With LDA, we obtain for a two-dimensional (2D) nanosheet of magnesium aluminium hydride (MgAl₂H₈) (P-3m1) (2-layer) a theoretical direct band gap of 4.579 eV.

With HSE06@PBE, we obtain for La₂SO₆ (C2/c) a theoretical direct band gap of 7.856 eV. Measurements on it find a band gap of 5.3 eV (monoclinic).